First-principles data

K2(O2)F2 (#14); r²SCAN; O–O nearest-neighbor distance 1.20 Å; shortest K–F bond length 2.61 Å
BaMg4AgZn2 (#166); r²SCAN; shortest Mg–Ag bond length 2.67 Å; shortest Mg–Zn bond length 2.73 Å; shortest Ba–Mg bond length 3.66 Å
HgP2H4 (#9); r²SCAN; shortest P–H bond length 1.42 Å; shortest Hg–H bond length 3.07 Å
Fe4IrGa (#123); r²SCAN; Fe–Fe nearest-neighbor distance 2.51 Å; shortest Fe–Ga bond length 2.52 Å; shortest Fe–Ir bond length 2.60 Å